Relaxed structures from a DFT study of CO adsorbed on Si-terminated NiSi2(111) precovered with 10.4 Si per nm²

They can include metastable forms and reference structures, such as a clean host or a free molecule. Learned potentials proposed many of the starting structures, and made any amorphous part.

A slab (CNi36OSi84), relaxed in rev-vdW-DF2 with the first 54 atoms held:
122
Lattice="11.5344 0 0 -5.7672 9.9891 0 0 0 30" pbc="T T F"
Si 0 2.22 6
Si 3.845 2.22 6
Si 7.69 2.22 6
Si -1.922 5.55 6
Si 1.922 5.55 6
Si 5.767 5.55 6
Si -3.845 8.879 6
Si 0 8.879 6
Si 3.845 8.879 6
Ni 1.922 1.11 6.785
Ni 5.767 1.11 6.785
Ni 9.612 1.11 6.785
Ni 0 4.44 6.785
Ni 3.845 4.44 6.785
Ni 7.69 4.44 6.785
Ni -1.922 7.769 6.785
Ni 1.922 7.769 6.785
Ni 5.767 7.769 6.785
Si 0 0 7.57
Si 3.845 0 7.57
Si 7.69 0 7.57
Si -1.922 3.33 7.57
Si 1.922 3.33 7.57
Si 5.767 3.33 7.57
Si -3.845 6.659 7.57
Si 0 6.659 7.57
Si 3.845 6.659 7.57
Si 1.922 1.11 9.139
Si 5.767 1.11 9.139
Si 9.612 1.11 9.139
Si 0 4.44 9.139
Si 3.845 4.44 9.139
Si 7.69 4.44 9.139
Si -1.922 7.769 9.139
Si 1.922 7.769 9.139
Si 5.767 7.769 9.139
Ni 0 0 9.924
Ni 3.845 0 9.924
Ni 7.69 0 9.924
Ni -1.922 3.33 9.924
Ni 1.922 3.33 9.924
Ni 5.767 3.33 9.924
Ni -3.845 6.659 9.924
Ni 0 6.659 9.924
Ni 3.845 6.659 9.924
Si 0 2.22 10.709
Si 3.845 2.22 10.709
Si 7.69 2.22 10.709
Si -1.922 5.55 10.709
Si 1.922 5.55 10.709
Si 5.767 5.55 10.709
Si -3.845 8.879 10.709
Si 0 8.879 10.709
Si 3.845 8.879 10.709
Si 0.031 0.003 12.285
Si 3.875 0.002 12.281
Si 7.718 0.004 12.285
Si -1.893 3.308 12.279
Si 1.953 3.306 12.282
Si 5.795 3.307 12.281
Si -3.817 6.634 12.279
Si 0.027 6.634 12.278
Si 3.871 6.634 12.281
Ni -1.896 5.52 13.042
Ni 1.95 5.517 13.049
Ni 5.794 5.518 13.05
Ni -3.812 8.861 13.031
Ni 0.027 8.86 13.031
Ni 3.873 8.859 13.034
Ni 0.033 2.224 13.09
Ni 3.875 2.218 13.091
Ni 7.717 2.225 13.089
Si 1.957 1.09 13.838
Si 5.796 1.09 13.839
Si 9.642 1.091 13.833
Si -1.894 7.746 13.807
Si 1.948 7.747 13.8
Si 5.799 7.749 13.8
Si 0.028 4.438 13.88
Si 3.874 4.429 13.876
Si 7.719 4.439 13.883
Si -1.879 5.495 15.413
Si 1.97 5.486 15.422
Si 5.806 5.487 15.422
Si -3.797 8.887 15.389
Si 0.045 8.887 15.389
Si 3.891 8.879 15.392
Si 0.073 2.222 15.475
Si 3.894 2.225 15.49
Si 7.715 2.224 15.474
Ni 1.977 1.059 16.143
Ni 5.818 1.06 16.144
Ni 9.664 1.056 16.132
Ni -1.876 7.708 16.097
Ni 1.964 7.706 16.085
Ni 5.816 7.708 16.084
Ni 3.889 4.443 16.227
Ni 0.052 4.459 16.234
Ni 7.726 4.462 16.236
Si 9.657 3.203 16.883
Si -3.797 6.716 16.941
Si 0.043 6.713 16.942
Si 3.89 6.689 16.929
Si 0.046 0.022 16.977
Si 3.896 0.02 16.991
Si 7.745 0.02 16.977
Si 1.969 3.241 17.008
Si 5.812 3.242 17.008
Si -1.873 8.16 18.443
Si 1.977 8.174 18.434
Si 5.811 8.175 18.434
Si 3.894 4.885 18.703
Si 7.503 5.034 18.75
Si 0.283 5.04 18.757
Si -1.873 4.119 19.061
Si 2.014 3.553 19.383
Si 5.769 3.55 19.385
Si 3.895 7.187 19.454
Si -3.816 7.298 19.546
Si 0.069 7.303 19.55
C 9.659 2.784 20.314
O 9.655 1.856 21.002

A slab (CNi36OSi84), relaxed in rev-vdW-DF2 with the first 54 atoms held:
122
Lattice="11.5344 0 0 -5.7672 9.9891 0 0 0 30" pbc="T T F"
Si 0 2.22 6
Si 3.845 2.22 6
Si 7.69 2.22 6
Si -1.922 5.55 6
Si 1.922 5.55 6
Si 5.767 5.55 6
Si -3.845 8.879 6
Si 0 8.879 6
Si 3.845 8.879 6
Ni 1.922 1.11 6.785
Ni 5.767 1.11 6.785
Ni 9.612 1.11 6.785
Ni 0 4.44 6.785
Ni 3.845 4.44 6.785
Ni 7.69 4.44 6.785
Ni -1.922 7.769 6.785
Ni 1.922 7.769 6.785
Ni 5.767 7.769 6.785
Si 0 0 7.57
Si 3.845 0 7.57
Si 7.69 0 7.57
Si -1.922 3.33 7.57
Si 1.922 3.33 7.57
Si 5.767 3.33 7.57
Si -3.845 6.659 7.57
Si 0 6.659 7.57
Si 3.845 6.659 7.57
Si 1.922 1.11 9.139
Si 5.767 1.11 9.139
Si 9.612 1.11 9.139
Si 0 4.44 9.139
Si 3.845 4.44 9.139
Si 7.69 4.44 9.139
Si -1.922 7.769 9.139
Si 1.922 7.769 9.139
Si 5.767 7.769 9.139
Ni 0 0 9.924
Ni 3.845 0 9.924
Ni 7.69 0 9.924
Ni -1.922 3.33 9.924
Ni 1.922 3.33 9.924
Ni 5.767 3.33 9.924
Ni -3.845 6.659 9.924
Ni 0 6.659 9.924
Ni 3.845 6.659 9.924
Si 0 2.22 10.709
Si 3.845 2.22 10.709
Si 7.69 2.22 10.709
Si -1.922 5.55 10.709
Si 1.922 5.55 10.709
Si 5.767 5.55 10.709
Si -3.845 8.879 10.709
Si 0 8.879 10.709
Si 3.845 8.879 10.709
Si 0.032 0 12.28
Si 3.877 0 12.28
Si 7.72 0 12.281
Si -1.893 3.303 12.283
Si 1.952 3.304 12.282
Si 5.797 3.302 12.282
Si -3.816 6.63 12.278
Si 0.029 6.631 12.278
Si 3.875 6.631 12.278
Ni -1.893 5.516 13.049
Ni 1.952 5.517 13.049
Ni 5.797 5.513 13.049
Ni -3.812 8.858 13.022
Ni 0.031 8.858 13.026
Ni 3.875 8.86 13.023
Ni 0.03 2.216 13.089
Ni 3.874 2.215 13.088
Ni 7.72 2.216 13.089
Si 1.953 1.083 13.837
Si 5.799 1.085 13.837
Si 9.644 1.084 13.838
Si -1.892 7.749 13.79
Si 5.798 7.749 13.782
Si 1.954 7.75 13.79
Si 0.031 4.429 13.868
Si 3.876 4.427 13.87
Si 7.722 4.428 13.871
Si -1.878 5.464 15.427
Si 1.969 5.464 15.427
Si 5.814 5.461 15.425
Si -3.795 8.864 15.382
Si 0.05 8.864 15.384
Si 3.896 8.864 15.383
Si 0.051 2.201 15.484
Si 3.897 2.203 15.482
Si 7.739 2.203 15.484
Ni 1.974 1.034 16.133
Ni 5.82 1.037 16.132
Ni 9.667 1.034 16.135
Ni -1.873 7.688 16.068
Ni 1.973 7.689 16.068
Ni 5.818 7.687 16.055
Ni 0.046 4.421 16.213
Ni 3.893 4.423 16.219
Ni 7.735 4.422 16.22
Si -3.799 6.676 16.916
Si 0.049 6.675 16.916
Si 3.897 6.677 16.916
Si 0.052 0.017 16.995
Si 3.896 0.002 16.974
Si 7.741 0.002 16.974
Si 1.973 3.21 16.982
Si 5.816 3.215 17
Si 9.659 3.209 16.985
Si -1.873 8.141 18.414
Si 1.974 8.14 18.415
Si 5.817 8.119 18.387
Si 0.048 4.883 18.702
Si 3.914 4.883 18.698
Si 7.72 4.885 18.7
Si -1.883 3.63 19.313
Si 1.978 3.627 19.31
Si 5.816 3.602 19.347
Si -3.799 7.178 19.425
Si 0.051 7.175 19.429
Si 3.9 7.176 19.425
C 0.06 1.464 19.807
O 0.049 0.837 20.765

A slab (CNi36OSi84), relaxed in rev-vdW-DF2 with the first 54 atoms held:
122
Lattice="11.5344 0 0 -5.7672 9.9891 0 0 0 30" pbc="T T F"
Si 0 2.22 6
Si 3.845 2.22 6
Si 7.69 2.22 6
Si -1.922 5.55 6
Si 1.922 5.55 6
Si 5.767 5.55 6
Si -3.845 8.879 6
Si 0 8.879 6
Si 3.845 8.879 6
Ni 1.922 1.11 6.785
Ni 5.767 1.11 6.785
Ni 9.612 1.11 6.785
Ni 0 4.44 6.785
Ni 3.845 4.44 6.785
Ni 7.69 4.44 6.785
Ni -1.922 7.769 6.785
Ni 1.922 7.769 6.785
Ni 5.767 7.769 6.785
Si 0 0 7.57
Si 3.845 0 7.57
Si 7.69 0 7.57
Si -1.922 3.33 7.57
Si 1.922 3.33 7.57
Si 5.767 3.33 7.57
Si -3.845 6.659 7.57
Si 0 6.659 7.57
Si 3.845 6.659 7.57
Si 1.922 1.11 9.139
Si 5.767 1.11 9.139
Si 9.612 1.11 9.139
Si 0 4.44 9.139
Si 3.845 4.44 9.139
Si 7.69 4.44 9.139
Si -1.922 7.769 9.139
Si 1.922 7.769 9.139
Si 5.767 7.769 9.139
Ni 0 0 9.924
Ni 3.845 0 9.924
Ni 7.69 0 9.924
Ni -1.922 3.33 9.924
Ni 1.922 3.33 9.924
Ni 5.767 3.33 9.924
Ni -3.845 6.659 9.924
Ni 0 6.659 9.924
Ni 3.845 6.659 9.924
Si 0 2.22 10.709
Si 3.845 2.22 10.709
Si 7.69 2.22 10.709
Si -1.922 5.55 10.709
Si 1.922 5.55 10.709
Si 5.767 5.55 10.709
Si -3.845 8.879 10.709
Si 0 8.879 10.709
Si 3.845 8.879 10.709
Si 0.031 0 12.281
Si 3.877 0 12.28
Si 7.722 0 12.28
Si -1.893 3.303 12.282
Si 1.951 3.303 12.282
Si 5.797 3.304 12.282
Si -3.815 6.631 12.278
Si 0.029 6.63 12.278
Si 3.874 6.631 12.278
Ni -1.892 5.513 13.05
Ni 1.952 5.516 13.049
Ni 5.797 5.517 13.05
Ni -3.814 8.86 13.023
Ni 0.033 8.859 13.022
Ni 3.876 8.858 13.026
Ni 0.03 2.216 13.089
Ni 3.875 2.216 13.088
Ni 7.719 2.216 13.088
Si 1.954 1.084 13.837
Si 5.799 1.084 13.836
Si 9.644 1.085 13.837
Si -1.891 7.75 13.783
Si 1.952 7.748 13.791
Si 5.799 7.75 13.791
Si 0.033 4.428 13.872
Si 3.876 4.429 13.868
Si 7.721 4.428 13.871
Si -1.876 5.462 15.426
Si 1.967 5.463 15.427
Si 5.814 5.463 15.427
Si -3.793 8.864 15.382
Si 0.051 8.864 15.382
Si 3.896 8.864 15.385
Si 0.049 2.204 15.484
Si 3.896 2.2 15.482
Si 7.743 2.204 15.482
Ni 1.976 1.034 16.132
Ni 5.82 1.034 16.131
Ni 9.665 1.038 16.132
Ni -1.871 7.689 16.056
Ni 1.973 7.688 16.068
Ni 5.818 7.688 16.068
Ni 0.046 4.423 16.221
Ni 3.891 4.42 16.214
Ni 7.739 4.424 16.221
Si -3.792 6.679 16.918
Si 0.047 6.678 16.917
Si 3.894 6.674 16.916
Si 0.051 0.002 16.973
Si 3.897 0.02 16.994
Si 7.742 0.002 16.973
Si 1.969 3.209 16.985
Si 5.819 3.21 16.982
Si 9.661 3.216 17.001
Si -1.871 8.126 18.39
Si 1.973 8.141 18.414
Si 5.82 8.14 18.414
Si 0.029 4.888 18.703
Si 3.893 4.883 18.705
Si 7.762 4.886 18.7
Si -1.873 3.603 19.349
Si 1.962 3.631 19.312
Si 5.825 3.63 19.308
Si -3.788 7.18 19.426
Si 0.046 7.181 19.427
Si 3.897 7.176 19.429
C 3.91 1.474 19.801
O 3.911 0.85 20.76

A slab (CNi36OSi84), relaxed in rev-vdW-DF2 with the first 54 atoms held:
122
Lattice="11.5344 0 0 -5.7672 9.9891 0 0 0 30" pbc="T T F"
Si 0 2.22 6
Si 3.845 2.22 6
Si 7.69 2.22 6
Si -1.922 5.55 6
Si 1.922 5.55 6
Si 5.767 5.55 6
Si -3.845 8.879 6
Si 0 8.879 6
Si 3.845 8.879 6
Ni 1.922 1.11 6.785
Ni 5.767 1.11 6.785
Ni 9.612 1.11 6.785
Ni 0 4.44 6.785
Ni 3.845 4.44 6.785
Ni 7.69 4.44 6.785
Ni -1.922 7.769 6.785
Ni 1.922 7.769 6.785
Ni 5.767 7.769 6.785
Si 0 0 7.57
Si 3.845 0 7.57
Si 7.69 0 7.57
Si -1.922 3.33 7.57
Si 1.922 3.33 7.57
Si 5.767 3.33 7.57
Si -3.845 6.659 7.57
Si 0 6.659 7.57
Si 3.845 6.659 7.57
Si 1.922 1.11 9.139
Si 5.767 1.11 9.139
Si 9.612 1.11 9.139
Si 0 4.44 9.139
Si 3.845 4.44 9.139
Si 7.69 4.44 9.139
Si -1.922 7.769 9.139
Si 1.922 7.769 9.139
Si 5.767 7.769 9.139
Ni 0 0 9.924
Ni 3.845 0 9.924
Ni 7.69 0 9.924
Ni -1.922 3.33 9.924
Ni 1.922 3.33 9.924
Ni 5.767 3.33 9.924
Ni -3.845 6.659 9.924
Ni 0 6.659 9.924
Ni 3.845 6.659 9.924
Si 0 2.22 10.709
Si 3.845 2.22 10.709
Si 7.69 2.22 10.709
Si -1.922 5.55 10.709
Si 1.922 5.55 10.709
Si 5.767 5.55 10.709
Si -3.845 8.879 10.709
Si 0 8.879 10.709
Si 3.845 8.879 10.709
Si 0.031 0.003 12.285
Si 3.875 0.002 12.281
Si 7.718 0.004 12.285
Si -1.893 3.308 12.279
Si 1.953 3.306 12.282
Si 5.794 3.307 12.281
Si -3.818 6.634 12.279
Si 0.027 6.634 12.278
Si 3.871 6.634 12.281
Ni -1.896 5.52 13.042
Ni 1.95 5.517 13.049
Ni 5.793 5.519 13.05
Ni -3.812 8.861 13.031
Ni 0.026 8.86 13.031
Ni 3.873 8.859 13.034
Ni 0.033 2.223 13.09
Ni 3.875 2.218 13.091
Ni 7.717 2.225 13.089
Si 1.956 1.09 13.838
Si 5.796 1.09 13.839
Si 9.642 1.091 13.834
Si -1.894 7.746 13.807
Si 1.947 7.748 13.8
Si 5.799 7.749 13.8
Si 0.029 4.438 13.879
Si 3.873 4.429 13.876
Si 7.718 4.439 13.882
Si -1.88 5.496 15.412
Si 1.97 5.486 15.421
Si 5.806 5.487 15.421
Si -3.798 8.887 15.389
Si 0.045 8.887 15.389
Si 3.89 8.879 15.393
Si 0.073 2.222 15.475
Si 3.894 2.225 15.489
Si 7.714 2.224 15.473
Ni 1.977 1.058 16.143
Ni 5.817 1.059 16.144
Ni 9.663 1.056 16.133
Ni -1.876 7.708 16.097
Ni 1.964 7.706 16.085
Ni 5.816 7.708 16.084
Ni 3.889 4.443 16.226
Ni 0.052 4.459 16.233
Ni 7.726 4.462 16.235
Si 9.657 3.205 16.88
Si -3.798 6.716 16.941
Si 0.043 6.713 16.942
Si 3.89 6.689 16.929
Si 0.046 0.022 16.977
Si 3.895 0.02 16.992
Si 7.744 0.02 16.977
Si 1.969 3.241 17.007
Si 5.811 3.242 17.007
Si -1.874 8.159 18.443
Si 1.976 8.174 18.435
Si 5.811 8.175 18.434
Si 3.893 4.884 18.703
Si 7.501 5.032 18.748
Si 0.283 5.038 18.757
Si -1.874 4.116 19.06
Si 5.768 3.548 19.384
Si 2.014 3.551 19.383
Si 3.894 7.186 19.453
Si -3.816 7.296 19.546
Si 0.068 7.301 19.55
C 9.655 2.748 20.275
O 9.648 1.796 20.93
